Simulation summary

r²SCAN gives AlGa3AsSb3 in Cm a density of states within about 0.4 eV of the Fermi level of 0.041 states/eV per atom. SOGGA predicts that a (110)-oriented slab of intermetallic AgCu₃ (about 8 Å thick ({100} on the underlying cubic axes), with Rh for the outermost Ag) has a work function of 4.74 eV. GGA-PBEsol predicts that the (11-20) surface of RbLiHgF6 in P312 (10.8 Å film) has an ionization potential of 7.88 eV. r²SCAN gives the neutral iridium vacancy (V(Ir)) in intermetallic Sc₂IrPt in Cmmm (32-atom cell) a density of states within about 0.4 eV of the Fermi level of 0.471 states/eV per atom.